[HSE] monoclinic ordered SnS0.75Se0.5Te0.75 (space group Cm, monoclinic), substitutional iron on the tin site (Fe(Sn)) (next to 3 S, 2 Se and 1 Te), 1 in every 8 substituted: total spin moment per cell = 0.638 μ_B, maximum local spin moment = 1.486 μ_B
[BLYP+U] Bi2Si3O9 (space group P63/m), Ru substituting for Bi, 1 in 4: total spin moment per cell = 0.999 μ_B, maximum local spin moment = 0.779 μ_B
[r²SCAN] monoclinic CaGe2O5, substitutional cobalt on the germanium site (Co(Ge)) (6-fold site), 1 in every 8 substituted: total spin moment per cell = 1 μ_B, maximum local spin moment = 0.634 μ_B
[r²SCAN] tetragonal Tl3CoCl5 (space group I4/mcm, tetragonal), neutral thallium self-interstitial (Tl(i)), calculated in a cell of 36 atoms: total spin moment per cell = 11 μ_B, maximum local spin moment = 2.429 μ_B
[r2SCAN+D3(BJ)-ATM] cubic SiN2 (space group Pa-3, cubic), substitutional niobium on the silicon site (Nb(Si)), 1 in every 16 substituted: total spin moment per cell = 1 μ_B, maximum local spin moment = 0.529 μ_B
[TPSS] low quartz (silica), substitutional vanadium on the silicon site, 1 in every 9 substituted: total spin moment per cell = 1 μ_B, maximum local spin moment = 0.890 μ_B
[v2-sregTM] SrPb3Ti4O12 (space group Amm2), In substituting for Pb (site 1 of 3), 1 in 6: total spin moment per cell = 0.997 μ_B, maximum local spin moment = 0.429 μ_B
[BEEF-vdW] Ba4GaTaO8 (space group Cmmm), Rb substituting for Ba (site 1 of 2), 12.5% Rb: total spin moment per cell = 0.999 μ_B, maximum local spin moment = 0.169 μ_B